crystal	case	method	result
Mn at the Σ11 (113)[1-10] symmetric tilt grain boundary in fcc Ir	most stable site, one solute atom per 0.86 nm²	r²SCAN	shortest Mn-Ir distance from the solute 2.53 Å; Mn solute charge from Bader analysis 1.00 e; Hirshfeld magnetic moment on the Mn solute atom 3.46 μB; Voronoi volume of the Mn solute 14.5 Å^3
substitutional Mn on the Al site at the Σ3 (111)[1-10] symmetric tilt grain boundary of CsCl-type IrAl	most stable site, one solute atom per 0.62 nm²	r²SCAN	shortest Mn-Ir distance from the solute 2.79 Å; shortest Mn-Al distance from the solute 3.11 Å; Mn solute charge from Bader analysis 1.01 e; Hirshfeld magnetic moment on the Mn solute atom 4.11 μB; Voronoi volume of the Mn solute 17.5 Å^3